DFT results

We ran r2SCAN on FeCo5 (C2/m) and found that its mean Bader basin volume (Fe) is 10.6 Å³ and its mean Bader basin volume (Co) is 11.2 Å³. We ran r2SCAN on Ca2Rh4GaAs3 (P-4m2) and found that its band centre from the Fermi level (filled shells, As 4s) is -12.11 eV, its electrons per atom (filled shells, As 4p) is 3.7 and its band centre from the Fermi level (filled shells, As 4p) is -4.39 eV.